Calculated properties

harmonic transition-state theory on optB88-vdW//rev-vdW-DF2 run on surface step Si2H6* + Br* → SiH3SiH2* + HBr* on the Si-terminated Mo3Si(110) surface carrying 7.4 preadsorbed Br per nm², 1.35 nm² cell (remark: the same calculation in rev-vdW-DF2 missed its lab check on clean surfaces' barriers; the layer rearranges into a higher form than its reference, and a lower one may exist; the barrier may be too low, as DFT didn't follow the whole path) finished: common logarithm of the rate constant of the forward reaction in s⁻¹ per site, at 200 °C and unit coverages = -3.5, common logarithm of the rate constant of the forward reaction in s⁻¹ per site, at 300 °C and unit coverages = -1.0, common logarithm of the rate constant of the forward reaction in s⁻¹ per site, at 400 °C and unit coverages = 0.8
RPBE//rev-vdW-DF2 run on NiCl2* dissociation to NiCl* + Cl* on the (100) face of Ni-terminated δ-Ni2Si, axes chosen so that b < a < c, carrying 11.5 H per nm², 1.05 nm² cell (remark: this method puts whole depositions too far uphill; the layer rearranges into a higher form than its reference, and a lower one may exist) finished: ΔE_rxn (species adsorbed separately) = -0.41 eV
optB88-vdW//rev-vdW-DF2 run on adsorbed CH3CHCHC(CH3)O on the Al/Cu-terminated (001) facet of the η2 phase of CuAl (lattice parameters a > c > b) (remark: the same calculation in rev-vdW-DF2 missed its lab check on binding energies) finished: harmonic free energy of adsorption at 10 Pa and 200 °C = -1.52 eV, harmonic free energy of adsorption at 10 Pa and 300 °C = -1.21 eV, harmonic free energy of adsorption at 10 Pa and 400 °C = -0.92 eV
r2SCAN molecular dynamics run on Si(111) with one OH on each top-layer Si atom, recoil ejection of Si from the surface, kick along the outward normal to the Si atom, which has 4 Si-Si bonds to the surface and lies 2.92 Å below the highest atom, 1.15 nm² cell at 0 K (remark: not checked against measurements) finished: outward kinetic energy of escaped silicon (estimated, 13.62 eV recoil) = 0.52 eV, outward kinetic energy of escaped silicon (estimated, 16.14 eV recoil) = 4.37 eV
RPBE//rev-vdW-DF2 run on IrCp(CO) adsorbed on Ir(100) (remark: the same calculation in rev-vdW-DF2 missed its lab check; an adsorbate's ring lies on the surface, and has nearly left its metal) finished: ΔE_form (ref. Ir(s), CH4(g), H2O(g), H2(g)) = 6.85 eV
PBEsol on r2SCAN geometries run on Ti2AlC (space group P63/mmc), Cd on Al's site (remark: not checked against measurements) finished: solution energy of Cd relative to bulk Cd and bulk Al = 0.83 eV
PBEsol on HSE06 geometries run on monoclinic ZrO2 (space group P21/c), Be on Zr's site, charge -1, spin 1/2, about C1 symmetry, nucleus: Zr with 7 O at 2.03 to 2.29 Å, 4.25 Å from the atom with the most spin (remark: this charge is never the stable one; the isotropic part lacks core polarization) finished: ⁹¹Zr dipolar hyperfine term T (A∥ = a_iso + 2T) = -6.63 MHz
ωB97X-D3(BJ) run on ligand redistribution NiCl2(g) + AlI3(g) → NiClI(g) + AlClI2(g) finished: S(products) − S(reactants) at 298 K and 1 bar = 16.3 J/(mol K), zero-point vibrational energy contribution to the heat of reaction = 0.4 kJ mol⁻¹
transition-state theory on RPBE with PBEsol's prefactor run on single Zr adatom at a B-type step on Zr(0001) (remark: the same calculation in r2SCAN+rVV10 missed its lab check on barriers; the program warned about an electronic state; the slab's magnetism may be an artefact) finished: jump rate per path over the step edge to the lower terrace at 25 °C = 5.5e-11 s⁻¹, jump rate per path over the step edge to the lower terrace at 100 °C = 1.8e-06 s⁻¹, jump rate per path over the step edge to the lower terrace at 250 °C = 0.24 s⁻¹, jump rate per path over the step edge to the lower terrace at 400 °C = 170 s⁻¹
PBEsol run on polar orthorhombic (Pca21) Hf0.5Zr0.5O2 with Sr on 3.12% of the cation sites, compensating vacancies on 1.56% of the O sites and uncompensated vacancies on 1.56% of the O sites, stress-free, one quasi-random Zr16Hf15SrO62 cell (remark: not checked against measurements) finished: B_VRH = 205 GPa, arithmetic mean of the Voigt and Reuss shear moduli = 98 GPa
rev-vdW-DF2//r2SCAN+rVV10 run on alpha-cristobalite SiO2 (101) surface, single silanol coverage 4.9 /nm², reaction O-VOCl2* + NH3 → O-VOCl(NH2)* + HCl (co-reactant's ligand exchange; following O-H* + VOCl3 → O-VOCl2* + HCl; the grafted V is bonded to one O of the surface), 1.63 nm² cell (remark: not checked against measurements) finished: adsorption energy before reaction (negative if bound) = -0.83 eV, E(separated products) − E(separated reactants) = 0.54 eV, reaction energy from separated reactants to separated products, best site found = 0.37 eV, ΔE_rxn from the separated reactants to the adsorbed products, prior to desorption = 0.07 eV, E_des (product) = 0.46 eV
r2SCAN+rVV10 with PBEsol's Born charges and ε∞ run on periodically repeated stack of (100)-oriented TiO2 and SiO2 layers on a common anatase lattice, 3 and 1 cation planes in turn, stress-free, space group Pmma, the ideal anatase cell's axes, single domain at 0 K and fixed strain (remark: this method missed its lab check) finished: out-of-plane εr between E = ±1 MV/cm = 30.5, field-induced out-of-plane polarization at 1 MV/cm = 2.61 μC/cm², energy-storage density W at E = 1 MV/cm (E ⊥ layers) = 1.30 J/cm³
r2SCAN+rVV10 run on clean β-Si3N4(0001) slab, F atom (in C2F2; bonded to C; F-C 1.34 Å) of reacted hexafluorobutadiene (split into C2F3 (on N and Si), C2F2 (on N and Si) and F (on Si)), coverage 0.67 per nm² (remark: the surface is metastable, as it has a lower form; other products may be lower) finished: height relative to the topmost heavy atom of the surface before adsorption = 1.9 Å
a mean-field microkinetic model on r2SCAN+rVV10//rev-vdW-DF2 (worse than guessing on published processes) run on thermal ALD of NiSi on Ni/Si-terminated NiSi(010) (axes b < a < c) from Ni(acac)2, then SiH3CH3, doses: 10 Pa for 2 s then 100 Pa for 10 s, with 5 s purges, acac: acetylacetonate (remark: this model missed its lab check; the precursor already loosens a ligand as it lands; the model has no sink for the precursor's carbon, so any that stays limits growth; saturation is unsure, as dense layers rebuild the surface; no growth of NiSi, with solid C favoured; that may be false, as this functional puts deposition too far uphill) finished: net areal density of Ni atoms added per cycle at 100 °C = 0.00 atoms/nm², net areal density of Si atoms added per cycle at 100 °C = 0.016 atoms/nm², net areal density of Ni atoms added per cycle at 200 °C = 0.00 atoms/nm², net areal density of Si atoms added per cycle at 200 °C = 0.00 atoms/nm²
RPBE+D4 run on Mo self-diffusion along the coincidence interface of Mo(110) with two sheets of graphene, matched at 16:22 surface cells, rotated by 6.2°, graphene strained by -0.1% and -2.6% (remark: the same calculation in r2SCAN missed its lab check; an idealized interface; its electronic state is unsure; its dispersion energy is unsure) finished: vacancy migration barrier along [-111] (Mo vacancy) = 1.63 eV, vacancy migration barrier along [1-12] (Mo vacancy) = 1.63 eV, diffusion barrier of the Mo self-interstitial along [-111] = 1.05 eV, diffusion barrier of the Mo self-interstitial along [1-12] = 1.05 eV
r2SCAN+rVV10 run on free-standing HfO2 slab (parent phase: monoclinic P21/c, orientation: (011), cation layers: 8), with 3 × (O added as a peroxide) on each face per 37 Å² cell (remark: not checked against measurements) finished: surface mean bond length of peroxide O coordinated to 3 cations = 2.25 Å, mean Bader charge of peroxide O bound to 3 cations at the surface = -0.78 e